crystal & case & functional & d_min(H–Se), q = +1 [angstrom] \\
\hline
rhombohedral Bi2Se3 & H(i) & DD-RSH-CAM & 1.49 \\